According to DFT (r2SCAN), potassium nickel(IV) periodate in #149 has a hole polaron effective mass of 19 m0.
According to DFT (r2SCAN), BaSr4Au2 in #11 has an electronic DOS g(EF) of 0.69 per eV per atom and a γ_band of 11.41 mJ/(mol K²).
At the DFT (r2SCAN) level, Au-197 Mossbauer data on SrPd4Au2 in #139 shows an Au quadrupole splitting of -0.80 mm/s, a principal component of the electric field gradient at the gold site of -7.55 ×10²¹ V/m² and an electric field gradient asymmetry η at the gold nucleus of 0.00.
According to HSE06 with spin–orbit coupling, ordered CdTe0.2Se0.8 in #156 has an intrinsic electrical conductivity in the c direction divided by the relaxation time at 300 K of 8.3e-06 ×10¹⁸ per Ω m s, an intrinsic electrical conductivity in the c direction divided by the relaxation time at 600 K of 0.0051 ×10¹⁸ per Ω m s and an intrinsic electrical conductivity in the c direction divided by the relaxation time at 900 K of 0.049 ×10¹⁸ per Ω m s.